Formula & Space group & Functional & Result \\
\hline
monoclinic GaPt2Mg3Ca2 & Cm, No. 8 & r2SCAN meta-GGA & plasma frequency 4.00 eV; rms Fermi velocity ⟨v_F²⟩^(1/2) 5.20 ×10⁵ m/s; figure of merit ρ0λ 17.8 ×10⁻¹⁶ Ω m²; min. plasma freq. 2.54 eV; maximum Drude plasma frequency 4.63 eV; figure of merit ρλ along the optimal transport axis 12.8 ×10⁻¹⁶ Ω m² \\
cubic Ag4LaCa & F-43m, No. 216 & r2SCAN meta-GGA & number of 5d electrons per lanthanum atom in filled states 2.6; occupied La 5d band center relative to the Fermi level -1.82 eV; number of 4f electrons per lanthanum atom in filled states 0.1; occupied La 4f band center relative to the Fermi level -2.00 eV; number of 4d electrons per silver atom in filled states 9.8; occupied Ag 4d band center relative to the Fermi level -4.90 eV \\